First-principles data

Crystal & Symmetry & Theory & Remark & Piezoelectric stress constant (e$_{14}$) [C/m²] \\
\hline
cubic Pr$_3$Sb$_5$O$_{12}$ & I$\bar{4}$3m & r2SCAN & signs depend on the cell's orientation & 0.26 \\